Calculated properties

Sc2NiCu3 (R-3m)
functional: r2SCAN meta-GGA
number of electrons in occupied 3d states per Sc atom: 1.9
normalized first moment of the occupied Sc 3d projected density of states about E_F: -2.17 eV
number of electrons in occupied 3d states per Ni atom: 8.9
normalized first moment of the occupied Ni 3d projected density of states about E_F: -2.05 eV
number of electrons in occupied 3d states per Cu atom: 9.7
normalized first moment of the occupied Cu 3d projected density of states about E_F: -3.48 eV

ZrNiP (No. 187)
functional: r2SCAN meta-GGA
compression modulus: 184 GPa